Simulation summary

| Crystal | Case | Functional | Remark | Result |
|---|---|---|---|---|
| amorphous Si3N4, surface groups: 4.3 NH2/nm² + 4.3 NH/nm² | reaction C3H7Cl2Si* + H* → C3H8 + Cl2Si* at a full inhibitor layer of trichloro(propyl)silane (bound by Si(nPr)Cl3 + H* → SiC3H7Cl2* + HCl; 2.6 per nm²), 1.16 nm² surface unit cell | ωB97M-V//r2SCAN+rVV10 | r2SCAN+rVV10 missed its lab check on layers' densities and losses; its edge-sharing tetrahedra may be unusually reactive; one patch of a glass that a learned potential made; the slab has a lower form | E_a 3.52 eV; reaction energy before product desorption 0.58 eV; overall reaction energy to the desorbed, non-interacting products 0.69 eV; product desorption energy 0.11 eV |
| gas-phase ion-pair formation e⁻ + Si(NEtMe)(OMe)2 → Si(OMe)2⁺ + NEtMe⁻ + e⁻ | - | PBE0-D3(BJ)//ωB97X-D3(BJ) | not checked against measurements | 0 K thermochemical threshold energy 9.88 eV |
| In-Ga-Zn oxide (amorphous, 2:1:2 metal atomic ratio) | O atom (neighbours Zn at 1.88 Å (which has 3 O), Zn at 1.94 Å (4 O), In at 2.03 Å (6 O); 3.02 Å from the defect) at an O vacancy (charge 0; the missing O was bonded to 1 In and 3 Zn; nearest metals Zn at 1.5 Å, Zn at 1.6 Å, In at 2.0 Å, Zn at 3.1 Å and Ga at 3.6 Å) | r2SCAN ΔSCF | not checked against measurements; a learned potential made the glass | O 1s core-level shift (CLS) from the mean O binding energy in the pristine film -0.49 eV |
| amorphous WO3, OH coverage 4.1 nm⁻² (native WOx model) | reaction MoCl5 → MoCl4* + Cl* at a full inhibitor layer of bis(dimethylamino)dimethylsilane (bound by SiMe2(NMe2)2 + 2 H* → SiC4H13N* + C2H7N; 2.0 per nm²), less one molecule per cell,, 1.46 nm² surface unit cell | HSE06-D3(BJ)//r2SCAN+rVV10 | not checked against measurements; an unconfirmed saddle; one patch of a glass that a learned potential made | apparent activation energy relative to the separated reactants -0.83 eV; activation energy from the adsorbed state 1.03 eV; change in transition-state energy due to the inhibitor (inhibited − uninhibited, most favorable site on each) 0.12 eV |
| the gas-phase dissociative electron attachment e⁻ + TaCl3(OH) → TaCl3 + OH⁻ | - | PBE0-D3(BJ)//ωB97X-D3(BJ) | not checked against measurements; a ground state's spin is unsure | 0 K thermochemical threshold energy 3.27 eV |
| corundum (alumina) | Sb(Al), defect charge -2, Sb in a relaxed off-site position, scattering by free carriers excluded, 1e20 defects per cm³, mean over crystal directions | PBEsol (partly with r2SCAN force constants) + T-matrix and Boltzmann transport | the same calculation in r2SCAN missed its lab check on dopants that give free carriers; the defect's scattering is probably a little low; may not be converged in the phonon mesh; the change in the bonds probably reaches beyond the atoms calculated | lattice thermal conductivity κ_L at 200 K 33.7 W m-1 K-1; lattice thermal conductivity κ_L at 400 K 17.4 W m-1 K-1; lattice thermal conductivity κ_L at 600 K 12.4 W m-1 K-1 |
| In-Ga-Zn oxide (amorphous, 1:1:2 metal atomic ratio) | O atom (bonded to 1 In, 1 Ga and 2 Zn; 2.68 Å from the defect) at an O vacancy holding one H (charge -1; as H on metal; the missing O was bonded to 1 In and 2 Zn; nearest metals Zn at 1.6 Å, Zn at 1.9 Å, In at 2.0 Å, Zn at 3.0 Å and Zn at 3.1 Å) | r2SCAN | not checked against measurements; a learned potential made the glass; it may ionize in a larger cell; metals trap two of the electrons, and in HSE06 such forms are almost never as stable as charge +1; without the cell's charged background, about 0.2 eV higher per unit of positive charge; with the core hole its sign may differ | O 1s XPS binding energy shift (initial-state approximation) referenced to the mean of all O sites in the defect-free film 0.07 eV; initial-state oxygen 1s core-electron binding energy minus that of the same atom without the defect -0.08 eV |
| gas-phase reaction W(OiPr)6 → W(OH)(OiPr)5 + propene | - | PBE0-D3(BJ) | - | imaginary frequency of the transition state (absolute value) 876 cm⁻¹; C-H distance of the breaking bond at the TS 1.194 angstrom; O-C distance of the breaking bond at the TS 2.367 angstrom; d_TS(O-H), forming bond 1.621 angstrom |